Computed values

Co4Ru5 (I4/mmm, no. 139), -1% uniaxial strain along [110] / LDA / calculated band gap E_g 0.00 eV